First-principles data

ZnCu2Ti in No. 123 by HSE06 => volume 13.7 Å³/atom
SnMgS2 in No. 129, constrained to the MgSnSe2 lattice by PBEsol => reflectance at 589 nm 37.63 %, refractive index at 589 nm 3.934, refractive index at 193 nm 1.933, extinction coefficient at 193 nm 1.775
UKF6 in No. 148 by N12 => volume 17.1 Å³/atom
La3O4At in No. 123 by PET-MAD-S 1.6 (machine-learned potential) => shear modulus (Hill average) 30.49 GPa, Young's modulus (Hill average) 76.12 GPa, elastic constant C11 121.8 GPa, elastic constant C12 51.11 GPa, elastic constant C13 23.07 GPa, elastic constant C33 58.21 GPa
TiMnTe4 in P-3m1, -1.5% biaxial strain in the (0001) plane by rev-vdW-DF2+SOC => density of states within about 0.2 eV of the Fermi level 0.591 states/eV per atom, largest spin moment on one atom 2.695 μB, largest orbital moment on one atom, in size 0.069 μB
TiSb3P in No. 6, uniaxial [010] strain of +2% by LDA (remark: doubtful) => energy relative to the unstrained cell 2.934 meV/atom
dimanganese boride (Mn2B) in No. 140, at p = 8 GPa by PBEsol => density of states within about 0.2 eV of the Fermi level 0.784 states/eV per atom
Ag2GeSiTe4 in Fmm2, +2% uniaxial strain along [001] by HSE06 => volume 31.2 Å³/atom
Ta3Ca4NaO12 in No. 229 by PBEsol => bulk modulus 147 GPa
Sn3MoSe8 in No. 164 by rev-vdW-DF2 => density 6.066 g/cm³, mean distance to the nearest neighbour 2.692 Å, lattice constant a 3.751 Å, lattice constant c 24.35 Å, mean distance from the Mo site to its 6 nearest neighbours 2.624 Å
C5H12N2S in No. 14, at p = 1 GPa by HSEsol (remark: doubtful) => mean electron mass 3.08 m_e
Zn2HgSnTe2Se2 in No. 1 by MACE-MPA-0 (machine-learned potential) => volume 30.8 Å³/atom